Within MACE-MPA-0 (machine-learned potential), Pd$_2$LaSb$_2$ (P4/nmm) (+1% biaxial strain in the (100) plane) is found to have a ΔE vs. the undeformed cell of 1.496 meV/atom and a mean in-plane stress (negative in compression) of 1.014 GPa.
Within DFT (PBEsol), TiHf$_2$GeO$_8$ (Cm) (+0.5% biaxial strain in the (001) plane) is found to have a ΔE vs. the undeformed cell of 0.560 meV/atom and a mean in-plane stress (negative in compression) of 1.534 GPa.
Within MACE-MPA-0+D3(BJ) (machine-learned potential), beta-GaS (-1.5% biaxial strain in the (0001) plane) is found to have a ΔE vs. the undeformed cell of 4.793 meV/atom and a mean in-plane stress (negative in compression) of -2.428 GPa.
Within TPSS, ordered Sn$_{0.25}$Ge$_{0.5625}$Si$_{0.1875}$ (Cm) (-3% biaxial strain in the (100) plane, other dimensions held) is found to have a ΔE vs. the undeformed cell of 22.27 meV/atom and a mean in-plane stress (negative in compression) of -4.967 GPa.
Within DFT (LDA), ordered Ge$_{0.375}$Si$_{0.625}$ (Amm2) (-1.6% uniaxial strain along [010]) is found to have a ΔE vs. the undeformed cell of 2.657 meV/atom and a uniaxial stress (+ tensile, − compressive) of -2.549 GPa.
tetragonal TiPbO$_3$ (P4mm) (+1% biaxial strain in the (001) plane) was studied in DFT (r2SCAN), where its ΔE vs. the undeformed cell equals 1.055 meV/atom and its mean in-plane stress (negative in compression) equals 1.208 GPa.
Ni$_2$Co$_3$Si$_{10}$ (Immm) (-3% biaxial strain in the (100) plane) was studied in SevenNet-l3i5 (machine-learned potential), where its ΔE vs. the undeformed cell equals 16.18 meV/atom and its mean in-plane stress (negative in compression) equals -7.147 GPa.
ordered PbS$_{0.5}$Se$_{0.5}$ (P4/mmm) (+1.2% biaxial strain in the (001) plane) was studied in PET-MAD-S 1.6 (machine-learned potential), where its ΔE vs. the undeformed cell equals 3.227 meV/atom and its mean in-plane stress (negative in compression) equals 1.482 GPa.
Within DFT (r2SCAN), TiSiC$_2$ (P3m1) (+3% uniaxial strain along [1-100]) is found to have a ΔE vs. the undeformed cell of 9.743 meV/atom and a uniaxial stress (+ tensile, − compressive) of 8.925 GPa.
Within rigid-ion Morse (force field), high quartz (SiO$_2$) (+2.4% biaxial strain in the (10-10) plane, other dimensions held) is found to have a ΔE vs. the undeformed cell of 15.07 meV/atom and a mean in-plane stress (negative in compression) of 6.952 GPa.
MgSiNSb (P3m1) (-2% uniaxial strain along [0001]) was studied in RPBE, where its ΔE vs. the undeformed cell equals 2.618 meV/atom and its uniaxial stress (+ tensile, − compressive) equals -2.047 GPa.
A 2D sheet of ordered Hf$_{0.5}$Zr$_{0.5}$S$_2$ (+1% biaxial strain in its plane) was studied in DFT (LDA), where its ΔE vs. the undeformed cell equals 2.069 meV/atom and its average in-plane stress (tensile positive) equals 0.951 N/m.
TiBi₂AlO₆ (#146) ([112̄0]–[0001] shear strain: +1.5%) was studied in PET-OMat-S (machine-learned potential), where its ΔE vs. the undeformed cell equals 0.390 meV/atom and its tangential stress equals 0.676 GPa.
Within EAM (force field), Au$_2$Ag (Immm) (-4.5% biaxial strain in the (001) plane, other dimensions held) is found to have a ΔE vs. the undeformed cell of 84.70 meV/atom and a mean in-plane stress (negative in compression) of -20.21 GPa.
Within PET-OMAD-S (machine-learned potential), rutile-type WO$_2$ (+2.4% biaxial strain in the (001) plane, other dimensions held) is found to have a ΔE vs. the undeformed cell of 26.27 meV/atom and a mean in-plane stress (negative in compression) of 15.49 GPa.
Within DFT (PBEsol), GaIn$_4$ScN$_6$ (C2/m) (-0.8% biaxial strain in the (001) plane) is found to have a ΔE vs. the undeformed cell of 1.628 meV/atom and a mean in-plane stress (negative in compression) of -2.654 GPa.
Within MACE-MPA-0 (machine-learned potential), ZnO (-0.8% uniaxial strain along [1-100]) is found to have a ΔE vs. the undeformed cell of 0.285 meV/atom and a uniaxial stress (+ tensile, − compressive) of -0.915 GPa.
Within MACE-MPA-0 (machine-learned potential), ordered Ge$_{0.1}$Si$_{0.9}$ (I$\bar{4}$) (-2.4% biaxial strain in the (001) plane) is found to have a ΔE vs. the undeformed cell of 9.478 meV/atom and a mean in-plane stress (negative in compression) of -3.086 GPa.
ordered BaZr$_{0.5}$Ti$_{0.5}$O$_3$ (P4/mmm) (+2% uniaxial strain along [001]) was studied in rigid-ion Morse (force field), where its ΔE vs. the undeformed cell equals 3.996 meV/atom and its uniaxial stress (+ tensile, − compressive) equals 4.495 GPa.
Within RPBE, PbSb2O6-type SrSb2O6 (P-31m) (-3.6% biaxial strain in the (0001) plane, other dimensions held) is found to have a ΔE vs. the undeformed cell of 38.44 meV/atom and a mean in-plane stress (negative in compression) of -11.58 GPa.
ordered MoTe$_{0.75}$S$_{1.25}$ (Cm) (-1% biaxial strain in the (100) plane) was studied in PET-OMat-S+D3(BJ) (machine-learned potential), where its ΔE vs. the undeformed cell equals 2.709 meV/atom and its mean in-plane stress (negative in compression) equals -2.183 GPa.
Within PET-MAD-S 1.6+D3(BJ) (machine-learned potential), InSc$_2$YN$_4$ (R$\bar{3}$m) (-2.4% uniaxial strain along [0001]) is found to have a ΔE vs. the undeformed cell of 7.448 meV/atom and a uniaxial stress (+ tensile, − compressive) of -8.122 GPa.
W$_6$Ta (C2/m) (-1.2% biaxial strain in the (001) plane) was studied in DFT (r2SCAN), where its ΔE vs. the undeformed cell equals 8.012 meV/atom and its mean in-plane stress (negative in compression) equals -6.807 GPa.
Within PET-OMat-S (machine-learned potential), Cu$_2$NF (P$\bar{4}$m2) (-1.5% biaxial strain in the (001) plane) is found to have a ΔE vs. the undeformed cell of 2.016 meV/atom and a mean in-plane stress (negative in compression) of -1.841 GPa.